First-principles data

isolated slab with 4 metal-atom layers built from bulk antipolar Pbca Hf₀.₅Zr₀.₅O₂ in the (010) orientation, indexed on a 10.0 × 5.2 × 5.1 Å cell, Hf and Zr in alternate planes, bare by r²SCAN+rVV10 (remark: not checked against measurements) => ECoN in cation layer 1 from the surface (mean of both sides) 5.25, ECoN in cation layer 2 from the surface (mean of both sides) 6.7